We ran r2SCAN on indium gallium aluminum arsenide (InGa2AlAs4) (Cm) and found that its mass per unit volume is 4.998 g/cm3, its average nearest-neighbor distance is 2.471 Å, its lattice parameter a is 13.54 Å, its b lattice parameter is 4.083 Å, its lattice parameter c is 7.087 Å and its conventional-cell β is 99.98 degrees.
We ran r2SCAN on VTaSiC3 (P3m1) and found that its mass per unit volume is 6.879 g/cm3, its average nearest-neighbor distance is 1.947 Å, its lattice parameter a is 3.196 Å, its lattice parameter c is 8.080 Å and its V-site bond length averaged over the 4 nearest neighbours is 1.954 Å.